Computed values

B4As3P (space group Pmn2_1, orthorhombic)
functional: r2SCAN meta-GGA
formation energy from the elements: -0.18 eV atom⁻¹

Sr3Ga3Ge2TaO14 (space group P321, trigonal)
functional: a fit to the RPA's screening (on r²SCAN's bands)
screening parameter: 1.39 Å⁻¹

Gd8Si4O19 (space group P1, triclinic), gap: HSE06, wavelength: 589, thickness: 500
functional: an independent-particle absorption spectrum (r²SCAN, shifted to HSE06's gap)
calculated energy of the absorption threshold above the fundamental gap: 0.01 eV
RI at 589 nm: 1.93
Δn(589 nm): 0.040

LiRh8CuIn10 (210) (space group P4/m, tetragonal)
functional: r²SCAN+rVV10
surface energy per unit area: 1.31 J m-2

K2B3N4H (space group P21/c)
functional: r2SCAN meta-GGA
density: 2.09 g/cm^3
energy above the convex hull of competing phases: -4 meV per atom
cohesive energy: 5.13 eV atom⁻¹

Lu8Si4O19(O2) (space group P1, triclinic)
functional: r2SCAN meta-GGA
bulk modulus B0: 108 GPa

NdAgTe2 (space group P-42_1m, tetragonal)
functional: r²SCAN+rVV10
remark: 4f moments left out
magnetic moment per atom: 0.00 μ_B/atom

HfN (hafnium nitride) (space group P6_3/mmc, hexagonal)
functional: r²SCAN+rVV10
density: 13.85 g/cm^3
cohesive energy: 7.75 eV atom⁻¹
total density of states (TDOS) at EF: 0.103 per eV per atom
experiment: HfN (Fm-3m): density = 13.8 g/cm³; HfN (NaCl type, Fm-3m): cohesive energy = 8.03 eV per atom

Mg3ZnTe4 (space group P3m1, trigonal)
functional: r²SCAN+rVV10
density: 4.97 g/cm^3
energy above the convex hull of competing phases: 88 meV per atom
cohesive energy: 2.95 eV atom⁻¹

Mg2GeO4 (magnesium orthogermanate) (space group P4_122, tetragonal)
functional: r2SCAN meta-GGA
magnetic moment per atom: 0.00 μ_B/atom

Ba3Ge2Si2Te (space group Cm, monoclinic)
functional: r²SCAN+rVV10
density: 4.67 g/cm^3
energy above the convex hull of competing phases: 50 meV per atom
cohesive energy: 4.26 eV atom⁻¹

ZnZr4N3 (space group P6_3/mmc, hexagonal)
functional: r2SCAN meta-GGA
formation energy from the elements: -1.50 eV atom⁻¹